First-principles data

According to r²SCAN+rVV10, tetrakis(dimethylamido)hafnium adsorbed on a full inhibitor layer of trimethoxy(propyl)silane (bound by Si(nPr)(OMe)3 + H* → SiC5H13O2* + CH4O; 2.8 per nm²), less one molecule per cell, on amorphous SiO2 with 4.1 OH per nm² (1.45 nm² cell) (remark: one patch of a glass that a learned potential made; the slab has a lower form) has a shortest distance from the molecule's N to the surface's H of 1.67 Å, a precursor Hf height above the top non-hydrogen atom of the undisturbed layer of -0.5 Å and a total Bader charge of the adsorbed molecule of 0.11 e.